Simulation summary

Compound  Symmetry  Case  Functional  Remark  Result  measured
AgUP₂  I4/mmm  -  LDA  doubtful  atomic volume 16.8 Å³ per atom  -
Ga₃Cu₃Ag  I4mm  cell parameters taken from AgCu₃Al₃  MS1  doubtful  DOS within ~0.2 eV of EF 0.274 states/eV per atom  -
CaRh3Ga2  P6/mmm  -  HSE06  -  computed energy gap 0.00 eV  -
Pd₆FeMg  P4/mmm  -  MVS  -  magnetic moment per atom 0.57 μ_B/atom  -
SnZnSSe  P6₃mc  biaxial ε∥ = +0.5%, (0001) plane  revM11  -  computed minimum vertical band gap 5.341 eV  -
chalcopyrite AlCuSe₂  I4̄2d  +0.5% uniaxial strain parallel to [001]  PBEsol  -  computed energy gap 0.95 eV  unstrained AlCuSe2 (I-42d): band gap 2.7 eV
FeMnGe₂  P4/mmm  biaxial ε∥ = -2.25%, (100) plane  LDA  -  magnetic moment per atom 0.11 μ_B/atom  -
Cs₃SO₄Br  P4̄3m  -  r2SCAN+rVV10  -  electron effective mass m* 0.49 m_e  -